formula	system	method	remark	result
Sn impurity at the bcc-Mo Σ19(116)[1-10] STGB	substituting on the most compressed Mo site, one solute atom per 0.61 nm²	r2SCAN meta-GGA	this method missed its lab check	E_seg relative to a substitutional site in bulk Mo (negative if bound) -0.38 eV
Si segregant at the coincidence interface between Mo(110) and β-Si3N4(0001)	one solute atom per 1.05 nm², matched at 15:2 surface cells, rotated by 19.5°, Si3N4 strained by 3.6% and 1.5%	DFT (PBEsol)	not checked against measurements; an idealized interface, with no sites tried inside the Si3N4	ΔE_seg for the most stable segregation site, bulk Mo substitutional reference (negative = attractive) -0.52 eV
aluminum at the coincidence-lattice interface between the (110) face of Mo and the (001) face of TiN	substituting on the most open Mo site, one solute atom per 0.84 nm², matched at 12:10 surface cells, rotated by 26.2°, TiN strained by -1.9% and -4.1%	r2SCAN meta-GGA	not checked against measurements; an idealized interface, with no sites tried inside the TiN	E_seg relative to a substitutional site in bulk Mo (negative if bound) 0.34 eV
Nb segregated to the coincidence interface between Mo(110) and body-centered cubic Ta(110)	one solute atom per 0.63 nm², matched at 9:8 surface cells, rotated by 19.5°, Ta strained by 1.1% and 1.1%	DFT (PBEsol)	not checked against measurements; an idealized interface, with no sites tried inside the Ta; an atom of the conductor has entered the other material	ΔE_seg for the most stable segregation site, bulk Mo substitutional reference (negative = attractive) 0.06 eV
tantalum segregated at the Mo(110)∥Ru(0001) coincidence interface	one solute atom per 1.05 nm², matched at 15:16 surface cells, rotated by 24.7°, Ru strained by 3% and 0.9%	DFT (PBEsol)	not checked against measurements; an idealized interface, with no sites tried inside the Ru	ΔE_seg for the most stable segregation site, bulk Mo substitutional reference (negative = attractive) -0.10 eV
P at the coincidence interface of Mo(110) with Al-terminated α-Al2O3(0001)	substituting for Mo 1.6 Å from the interface plane, one solute atom per 0.77 nm², matched at 11:4 surface cells, rotated by 7.1°, Al2O3 strained by 2.4% and -3.9%	r2SCAN meta-GGA	not checked against measurements; an idealized interface, with no sites tried inside the Al2O3; the cell's two interfaces act on each other across the thin layer	E_seg relative to a substitutional site in bulk Mo (negative if bound) -1.19 eV